First-principles data

Crystal; Symmetry; Case; Functional; Remark; Result
HgFeRh4Al2; P4/mmm, tetragonal; -; r2SCAN+rVV10; -; magnetic moment 0.6 μB per atom
IrCo3Ni2; Amm2, orthorhombic; -; DFT-r2SCAN; -; bulk modulus 239 GPa
Sc2TaNbO8; P2; -; DD-RSH-CAM; -; "calculated smallest direct gap 6.317 eV; median energy of the optical transitions 10.44 eV"
Sc5RhZn4; P4/mmm, tetragonal; -; DFT-PBEsol; -; density of states within about 0.2 eV of the Fermi level 0.857 states/eV per atom
Y2Fe2O5; P4_2/m, tetragonal; -; DFT-PBEsol; -; magnetic moment 0.4 μB per atom
CdI2; -; sheet; DFT-PBEsol; -; ionization energy 6.3 eV
HfPdRuGa; F-43m, cubic; cell parameters taken from HfPdNiGa; DFT-r2SCAN; -; "density of states within about 0.2 eV of the Fermi level 0.612 states/eV per atom; mean Fermi velocity 4.366 10⁵ m/s; elastic constant C11 207.6 GPa; elastic constant C12 240.6 GPa; elastic constant C44 92.90 GPa"
TaGe; P213; -; DFT-HSE06; doubtful: it includes the strain energy of another functional's geometry; formation energy -0.4 eV per atom